monoclinic hafnia, Hᵢ–Al_Hf pair, net spin 1 μB at charge +1 and 0 μB at charge 0; HISS (remark: the same atoms are lower as another defect; such values missed their lab check); vertical emission energy if radiative (electron capture at charge +1): 4.20 eV